Crystal; Case; Method; Remark; Effective coordination number in cation layer 1 from the surface, averaged over both faces; Effective coordination number in cation layer 2 from the surface, averaged over both faces
substrate-free Hf0.5Zr0.5O2 film 4 cation layers thick, cut parallel to the (100) plane of the non-polar Pbcn crystal; indices defined for lattice constants 4.9, 5.7, 5.2 Å, hafnium and zirconium occupying alternate planes, nothing adsorbed; r²SCAN+rVV10; not checked against measurements; 4.7; 5.9